Formula & Symmetry & Functional & Remark & Bulk modulus B$_{0}$ [GPa] \\
\hline
CdCo3O4 & Pm & MACE-MPA-0 (machine-learned potential) & not the ground state & 135 \\